1. monoclinic Ba4Pt intermetallic [P2/m, no. 10], (1 0 1) surface: r2SCAN+rVV10 surface energy γ 0.3 J m⁻²
2. La7Ag8ScO16 [P-1], (1-12) surface: r²SCAN surface energy γ 0.6 J m⁻²
3. monoclinic Zn16SnSi16Sb31 [C2, no. 5], (0 0 1) surface: r²SCAN surface energy γ 0.7 J m⁻²
4. orthorhombic barium aluminum oxide (Ba3AlO5) [Pnma, no. 62], (1 1 1) surface: r²SCAN surface energy γ 0.7 J m⁻²
5. cadmium thiogallate (CdGa2S4), (2 1 1) surface: r²SCAN surface energy γ 0.6 J m⁻²
6. cubic calcium palladium nitride (Ca3PdN) [Pm-3m, no. 221], (2 2 1) surface: r²SCAN surface energy γ 0.8 J m⁻²
7. tetragonal titanium vanadium silicide (Ti4VSi3) [I4/mcm, no. 140], (1 0 1) surface: r²SCAN surface energy γ 2.3 J m⁻²
8. tetragonal KNaGdNbO5 [P4/nmm, no. 129], (1 0 1) surface: r²SCAN (remark: may be polar) surface energy γ 1.0 J m⁻²
9. cubic Ti2ReIn intermetallic [Fm-3m, no. 225], (1 1 1) surface: r²SCAN surface energy γ 2.0 J m⁻²
10. TiTe3 [P21/m], (10-1) surface: rev-vdW-DF2 surface energy γ 0.3 J m⁻²
11. tetragonal zirconium tantalum nitride (ZrTaN) [P4/nmm, no. 129], (1 1 0) surface: r2SCAN+rVV10 surface energy γ 2.3 J m⁻²
12. hexagonal MgPdCd intermetallic [P63/mmc, no. 194], (10-12) surface: r²SCAN (remark: perhaps lowered by a distortion) surface energy γ 1.0 J m⁻²
13. tetragonal ZrTi2Co3 intermetallic [P4/mmm, no. 123], (1 0 3) surface: r²SCAN surface energy γ 2.2 J m⁻²
14. olivine-type Ca2SiSe4, (1 2 1) surface: r²SCAN surface energy γ 0.5 J m⁻²
15. tetragonal copper rhodium tin sulfide (CuRhSnS4) [P4122, no. 91], (1 0 0) surface: r²SCAN surface energy γ 0.8 J m⁻²
16. hexagonal hafnium aluminum carbide (Hf4AlC3) [P63/mmc, no. 194], (10-12) surface: r²SCAN surface energy γ 2.5 J m⁻²
17. monoclinic tantalum palladium silicide (Ta11PdSi24) [C2, no. 5], (1 1 -2) surface: r²SCAN surface energy γ 1.9 J m⁻²
18. MnAl6Si2 [P-62m], (11-20) surface: r²SCAN (remark: perhaps lowered by a distortion) surface energy γ 1.1 J m⁻²
19. hexagonal NaNd3GeS7 [P63, no. 173], (10-10) surface: r²SCAN surface energy γ 0.7 J m⁻²
20. TmTaGe [P4/nmm], (001) surface: r²SCAN surface energy γ 1.1 J m⁻²
21. monoclinic Cu2ZnSiTeSe3 [Cm, no. 8], (0 0 1) surface: r2SCAN+rVV10 (remark: may be polar) surface energy γ 1.0 J m⁻²
22. cubic ScCu4Ag intermetallic [F-43m, no. 216], (3 1 1) surface: r²SCAN surface energy γ 1.6 J m⁻²
23. rhombohedral MgZrO3 (magnesium zirconium trioxide) [R3c, no. 161], (11-26) surface: r2SCAN+rVV10 surface energy γ 2.0 J m⁻²
24. Zn3Se2S [Cc], (13-3) surface: r2SCAN+rVV10 surface energy γ 0.6 J m⁻²